Calculations on K1 La1 O4 Si1 in Pnma with r2SCAN meta-GGA yield a 3p orbital population per Si atom (occupied states) of 0.9, a centroid of the occupied Si 3p PDOS (E_VBM = 0) of -3.51 eV, a 2p orbital population per O atom (occupied states) of 5.0 and a centroid of the occupied O 2p PDOS (E_VBM = 0) of -1.92 eV.

Calculations on Cu3 Pd1 Pt12 in P4/mmm with r2SCAN meta-GGA yield an ωp of 5.61 eV, a root-mean-square Fermi velocity of 4.50 ×10⁵ m/s, a λ × ρ0 of 7.87 ×10⁻¹⁶ Ω m², a min. plasma freq. of 5.41 eV, a highest plasma frequency ωp in any direction of 5.70 eV and a best-axis ρλ of 7.62 ×10⁻¹⁶ Ω m².

With r2SCAN meta-GGA, we obtain for Mn3Ga2Al in Cmmm a d ln M/d ln V of 0.84 and an inverse volume compressibility of 98.4 GPa.

Calculations on Si6 Ta5 Ti5 in Amm2 with r2SCAN meta-GGA yield a calculated electronic band gap Eg with SOC included of 0.00 eV.